Calculated properties

Crystal  Space group  System  Theory  Remark  Result
zinc-blende Si0.5Ge0.5  F-43m, cubic  P–F complex (P_Si–F_i), atomically ordered alloy, defect with charge q = 0  r2SCAN meta-GGA  such values missed their lab check; one k-point can split like atoms by about 0.3 eV  initial-state ΔEB(Ge 2p), defective minus perfect crystal, for a single atom 3.7 Å from the defect centre (highest signed value of 3 site types there) 0.42 eV; initial-state Si 2p core-level shift ΔEB with respect to the perfect crystal for the atom at 4.1 Å from the defect centre 0.07 eV; initial-state Si 2p core-level binding-energy shift relative to the perfect crystal, averaged over 2 atoms 4.9 Å from the defect center 0.10 eV; initial-state Ge 2p core-level shift ΔEB with respect to the perfect crystal for the atom at 5.0 Å from the defect centre -0.29 eV; initial-state Si 2p core-level shift ΔEB with respect to the perfect crystal for the atom at 5.0 Å from the defect centre 0.09 eV
diamond-cubic Ge  Fd-3m, cubic  substitutional Sb dopant (Sb_Ge), experimental lattice constants, q = +1  r2SCAN meta-GGA  such values missed their lab check; one k-point can split like atoms by about 0.3 eV  initial-state Ge 2p core-level binding-energy shift relative to the perfect crystal, averaged over 4 atoms 2.6 Å from the defect center 0.44 eV; initial-state Ge 2p core-level binding-energy shift relative to the perfect crystal, averaged over 9 atoms 4.0 Å from the defect center 0.23 eV; initial-state Ge 2p core-level binding-energy shift relative to the perfect crystal, averaged over 2 atoms 4.1 Å from the defect center 0.23 eV